First-principles data

We ran r²SCAN+rVV10 on the reaction Ru(EtCp)(NC4H4) → C11H12NRu* + H* (by C-H scission; Ru(EtCp)(NC4H4) = (ethylcyclopentadienyl)(pyrrolyl)ruthenium) at a full inhibitor layer of butanethiol (bound by BuSH → C4H9S* + ½ H2; 6.1 per nm²), less one molecule per cell, on pristine Cu(111) (surface cell area 1.48 nm²) and found that its Bader partial charge on the reacting Cu atom in the transition-state structure is 0.17 e, its Bader partial charge on the reacting C atom in the transition-state structure is 0.15 e and its Bader partial charge on the reacting H atom in the transition-state structure is -0.07 e.